crystal & space group & case & theory & remark & defect formation energy [eV] \\
\hline
ordered Sn$_{0.1}$Ge$_{0.9}$ & No. 8 & neutral interstitial oxygen (O$_\text{i}$), tin-rich, 30 atoms/cell & MACE-MPA-0 (machine-learned potential) & - & -1.59 \\
HfZrTi$_{2}$O$_{8}$ & No. 3 & neutral interstitial hydrogen (H$_\text{i}$), 36 atoms per supercell, pure elements as reference & PET-OMat-S (machine-learned potential) & - & 0.22 \\
LiPd$_{7}$ & No. 225 & neutral missing palladium atom (v$_\text{Pd}$) (next to 2 Li and 10 Pd), palladium-rich, 32 atoms/cell & optB88-vdW & doubtful: it includes the strain energy of another functional's geometry & 1.15 \\
fluorite-type PtSn$_{2}$ & No. 225 & neutral tin-on-platinum antisite defect (Sn$_\text{Pt}$), tin-rich, 24 atoms/cell & DFT-r2SCAN & doubtful & 2.06 \\